Formula, Space group, Case, Theory, Remark, Result, experiment
fluorite-type CoSi2, -, -, r²SCAN, -, lowest zone-centre optic mode frequency (negative when imaginary) 340.3 1/cm, -
rhombohedral Zr2Si3C5, R3m, -, MACE-MPA-0 (machine-learned potential), -, lowest zone-centre optic mode frequency (negative when imaginary) -71.24 1/cm, -
orthorhombic BaSrZrSnO6, Pmmm, -, rigid-ion Morse (force field), -, lowest zone-centre optic mode frequency (negative when imaginary) 64.12 1/cm, -
monoclinic ordered Sn0.125Si0.875, Pm, +1.5% biaxial strain parallel to (100), GFN1-xTB (tight binding), -, lowest zone-centre optic mode frequency (negative when imaginary) 48.62 1/cm, -
hexagonal Ti2Al3C4, P63/mmc, -, MACE-MPA-0 (machine-learned potential), -, lowest zone-centre optic mode frequency (negative when imaginary) 72.84 1/cm, -
orthorhombic TaWMo2P4, Pmm2, -, MACE-MPA-0 (machine-learned potential), -, lowest zone-centre optic mode frequency (negative when imaginary) 81.35 1/cm, -
trigonal LaScO3, P3m1, -, LDA, -, lowest zone-centre optic mode frequency (negative when imaginary) 138.5 1/cm, -
rock-salt ZnO, Fm-3m, -0.5% biaxial strain parallel to (001), r2SCAN+D3(BJ)-ATM, -, lowest zone-centre optic mode frequency (negative when imaginary) 224.9 1/cm, -
rhombohedral ordered In0.5GaAl0.5O3, R3, -, MACE-MPA-0 (machine-learned potential), -, lowest zone-centre optic mode frequency (negative when imaginary) 140.4 1/cm, -
Sb2SSeTe, -, "freestanding sheet, under an in-plane biaxial strain of +3%", PBE, -, lowest zone-centre optic mode frequency (negative when imaginary) 19.83 1/cm, -
trigonal ordered Hg0.5Zn0.5Se0.5Te0.5, P3m1, -, PBEsol, -, lowest zone-centre optic mode frequency (negative when imaginary) 26.61 1/cm, -
hexagonal ordered Sn0.5Si0.5O2, P-6m2, -, PBEsol, -, lowest zone-centre optic mode frequency (negative when imaginary) -122.0 1/cm; average ε_∞ 2.284; mean long-wavelength refractive index 1.511; double refraction (n_e − n_o) 0.025, -
trigonal Te, -, "+1.5% uniaxial deformation along [11-20], cell otherwise fixed", MACE-MPA-0+D3(BJ) (machine-learned potential), doubtful: it relaxed to a cell whose proportions differ from the given one's by over 8%, lowest zone-centre optic mode frequency (negative when imaginary) 61.75 1/cm, -
SnC, R3m, -, MACE-MPA-0 (machine-learned potential), -, lowest zone-centre optic mode frequency (negative when imaginary) 50.10 1/cm, -
tetragonal Pb3Hf2NbO9, P4/mmm, -, SevenNet-l3i5 (machine-learned potential), -, lowest zone-centre optic mode frequency (negative when imaginary) -91.25 1/cm, -
rhombohedral ordered Ge0.9Si0.1, R3m, -, LDA, -, lowest zone-centre optic mode frequency (negative when imaginary) 48.50 1/cm, -
trigonal ordered Ga0.5Al0.5As, P3m1, -, PBE, -, lowest zone-centre optic mode frequency (negative when imaginary) 63.40 1/cm, -
Ge3Si, P-4m2, +1.5% uniaxial strain along [100], PET-OMat-S (machine-learned potential), -, lowest zone-centre optic mode frequency (negative when imaginary) 88.41 1/cm, -
rhombohedral RbBe2BO3F2, R32, -, PBEsol, -, lowest zone-centre optic mode frequency (negative when imaginary) 72.92 1/cm; average ε_∞ 2.250; mean long-wavelength refractive index 1.500; double refraction (n_e − n_o) -0.081, "size of the birefringence = 0.0751 (single crystal, at 546 nm)"
orthorhombic In7P6As, Imm2, -, GFN1-xTB (tight binding), -, lowest zone-centre optic mode frequency (negative when imaginary) 33.15 1/cm, -
In4Al2P3As3, Cm, -, PBEsol, -, lowest zone-centre optic mode frequency (negative when imaginary) 42.84 1/cm, -
cubic Ba2PSbO6, Fm-3m, -, r²SCAN, -, lowest zone-centre optic mode frequency (negative when imaginary) -169.0 1/cm, -
GeBi2Te4, -, "sheet, +2% biaxial strain in its plane", PBEsol, -, lowest zone-centre optic mode frequency (negative when imaginary) 30.95 1/cm, -
YSc4BN6, P3m1, -, PET-MAD-S 1.6 (machine-learned potential), -, lowest zone-centre optic mode frequency (negative when imaginary) -352.8 1/cm, -